Task: estimate the GGA-PBEsol result for zinc(II) oxide.
Answer: hole mass (harmonic mean over directions) 0.409 m_e
In experiments on ZnO (P63mc), the hole mass is 0.59 m_e (wurtzite).

Q: What does DFT-LDA give for InGa2PAs2 [Imm2, No. 44] ((001) biaxial strain, ε_∥ = -3%, ε_⊥ = 0)?
A: The hole mass (harmonic mean over directions) is 0.111 m_e, the energy relative to the unstrained cell is 22.42 meV/atom and the mean in-plane stress, positive in tension is -5.503 GPa.

Q: What does GGA-PBEsol give for KY2CuS4 [Cmcm] (+1% biaxial strain in the (001) plane, other dimensions held)?
A: The hole mass (harmonic mean over directions) is 0.648 m_e, the energy relative to the unstrained cell is 1.872 meV/atom and the mean in-plane stress, positive in tension is 1.337 GPa.

Q: What does r²SCAN give for PbZn2SeTe2 [Imm2, No. 44] (remark: doubtful)?
A: The hole mass (harmonic mean over directions) is 0.443 m_e.